Computed values

compound & space group & case & method & remark & result \\
\hline
monoclinic Li₄SnSiS₆ & Cm & - & r²SCAN+SOC & - & hole effective mass (harmonic mean over directions) 1.146 mₑ \\
monoclinic BaSr₂CaTe₄ & P2/m & - & WC & - & formation energy from the elements -1.80 eV per atom \\
trigonal Cs₂PtF₆ & P-3m1 & [1-100]–[11-20] shear strain: +2.25% & DFT (r2SCAN) & - & average nearest-neighbor distance 2.215 angstrom; minimum first-shell distance around Pt 1.959 angstrom; maximum first-shell bond length around platinum 1.960 angstrom \\
B19 TiPt & Pmma & +4.5% uniaxial strain along [010], other dimensions held & MACE-MPA-0 (machine-learned potential) & - & energy difference ΔE with respect to the unstrained lattice 25.56 meV per atom; tension-positive uniaxial stress 10.28 GPa \\
trigonal MoTi₂S₄Se₂ & P-3m1 & - & hybrid DFT (HSE06) & - & calculated bandgap 0.00 eV \\
monoclinic Sr₂Ni₂As₂N & C2/m & [001] axis strained by +2%, remaining dimensions unchanged & HISS & - & calculated bandgap 0.00 eV \\
cubic ZrFe₂Sn & Fm-3m & - & DFT-PBEsol & - & atomic volume 14.6 Å3/atom \\
rhombohedral RbSmO₂ & R-3m & uniaxial strain ε = -0.75% along [0001] & hybrid DFT (HSE06) & - & calculated bandgap 0.00 eV \\
triclinic C₃₂H₃₀O₈S₂ & P-1 & at a pressure of 1.5 GPa & vdW-DF-cx & - & hole effective mass (harmonic mean over directions) 5.518 mₑ \\
tetragonal Ti₂Ta₅ & I4/mmm & - & PET-OMAD-S (machine-learned potential) & - & elastic stiffness c44 22.98 GPa; Hill-averaged Poisson ratio 0.422; longitudinal sound speed in the polycrystalline material 3.638 km/s; isotropic aggregate VS 1.335 km/s; Debye temperature ΘD from the average sound velocity 174.6 K \\
Ni3Ir2PtCu9 & Cm & - & DFT-PBEsol & - & average distance from the Ir site to its 12 nearest neighbors 2.603 angstrom \\
tetragonal K₂UO₄ & I4/mmm & biaxially strained by +1% in the (100) plane & DFT-PBEsol & without LO-TO splitting & highest phonon wavenumber at q = 0 (without LO–TO splitting) 679 cm^-1 \\
monoclinic Ag₂YGaGeO₆ & C2 & at a pressure of 6 GPa & DFT (r2SCAN) & - & calculated bandgap 1.78 eV \\
rhombohedral Mg₄SnSe₅ & R-3m & [0001]–[11-20] shear strain: +2.25% & DFT-PBEsol & doubtful & CBM effective mass 0.27 mₑ \\
tetragonal Mn₅Pt₄Au & P4/mmm & - & DFT (r2SCAN) & not the ground state & atomic volume 15.3 Å3/atom \\
monoclinic TaNb₂Mo₃ & P2/m & biaxially strained by -1% in the (001) plane & DFT (r2SCAN) & - & lattice parameter a 2.793 angstrom; unit cell dimension b 4.442 angstrom; c 8.029 angstrom; crystal density 10.91 g/cc; average nearest-neighbor distance 2.743 angstrom; minimum first-shell distance around Mo 2.741 angstrom \\